First-principles data

* BN (F-43m), Ir on B's site: r²SCAN nearest-neighbour Ir–N distance, charge state +2 1.83 Å, displacement of Ir from the lattice site in charge state +2 0.03 Å, nearest-neighbour Ir–N distance, charge state +1 1.86 Å, displacement of Ir from the lattice site in charge state +1 0.09 Å, nearest-neighbour Ir–N distance, charge state 0 1.87 Å, displacement of Ir from the lattice site in charge state 0 0.01 Å